DFT results

[HSEsol] BaTi2SnO6 (P4/mmm): theoretical VBM–CBM gap = 2.44 eV
[LDA (VWN)] Ag4Cu3Al (I4/mmm), keeping the Pt4Cu3Al lattice: theoretical VBM–CBM gap = 0.00 eV
[HSE12] NiAs-type NbS (P63/mmc): theoretical VBM–CBM gap = 0.00 eV
[LDA] K3AlF6 (I4/mmm): theoretical VBM–CBM gap = 5.26 eV
[r2SCAN] Au6Ag5 (Immm): theoretical VBM–CBM gap = 0.00 eV
[HSE06] RbAgSiCl6 (P312), at 4 GPa: theoretical VBM–CBM gap = 4.29 eV
[rev-vdW-DF2] InAlO3 (R3c), -1.5% biaxial strain in (0001), no Poisson relaxation: theoretical VBM–CBM gap = 2.67 eV
[HSE06] Mg2AlBiO6 (R3), +0.8% biaxial strain parallel to (0001): theoretical VBM–CBM gap = 3.16 eV